r2SCAN predicts that IrNi<sub>2</sub>MgB in P4/mmm has a colour CIELAB (L*) of 80, a colour CIELAB (a*) of -1, a colour CIELAB (b*) of 5 and a colour CIELAB (C*) of 5. r2SCAN gives Nb5GaSb2 in I4/mcm a colour CIELAB (L*) of 78, a colour CIELAB (a*) of 1, a colour CIELAB (b*) of 3 and a colour CIELAB (C*) of 3. r2SCAN gives Ru<sub>2</sub>Y<sub>3</sub>Ge in P4/mmm a colour CIELAB (L*) of 77, a colour CIELAB (a*) of 2, a colour CIELAB (b*) of 8 and a colour CIELAB (C*) of 9. r2SCAN predicts that Cu<sub>2</sub>Mg in P6<sub>3</sub>/mmc has a colour CIELAB (L*) of 90, a colour CIELAB (a*) of 0.00, a colour CIELAB (b*) of 7 and a colour CIELAB (C*) of 7. r2SCAN gives MoZrSi in I4/mmm a colour CIELAB (L*) of 81, a colour CIELAB (a*) of -2, a colour CIELAB (b*) of 6 and a colour CIELAB (C*) of 6. r2SCAN predicts that SnLaGe in Cmcm has a colour CIELAB (L*) of 75, a colour CIELAB (a*) of 0.00, a colour CIELAB (b*) of 3 and a colour CIELAB (C*) of 3. r2SCAN+rVV10 gives MgTl<sub>2</sub>Cs<sub>3</sub>Br<sub>9</sub> in P-3m1 a colour CIELAB (L*) of 40, a colour CIELAB (a*) of 5, a colour CIELAB (b*) of 4 and a colour CIELAB (C*) of 6. r2SCAN predicts that Al<sub>16</sub>Ir<sub>7</sub>Ti<sub>6</sub> in Fm-3m has a colour CIELAB (L*) of 81, a colour CIELAB (a*) of -5, a colour CIELAB (b*) of 10 and a colour CIELAB (C*) of 11.